First-principles data

2H-WSe2, defect pair of a N atom occupying a Se lattice site and a Se vacancy (N_Se–V_Se), 2H, lattice fixed at experiment, q = -1, C1 by GGA-PBEsol (remark: the ground state's spin is unsure) -> mean distance from N to 3 W neighbours (for the defect's N) 2.009 Å